[r2SCAN+U] CrF3 (R-3c): theoretical minimum direct band gap = 3.56 eV
[HSEsol] Sr3Mg2Al9 (Immm): volume = 22.4 A^3/atom
[DFT-r2SCAN] DyMn₆GaGe₅(101̄0) (P6̄m2, no. 187): surface energy σ = 1.19 J m⁻²
[DFT-HSE06] RaSbO₂Cl (Cmcm, no. 63): theoretical minimum direct band gap = 3.81 eV